At the LDA level, CaLaInSn [Amm2] shows a density of states N(E) averaged over approximately EF ± 0.2 eV of 0.600 states/eV per atom and a Fermi velocity averaged over the Fermi surface of 3.138 10⁵ m/s.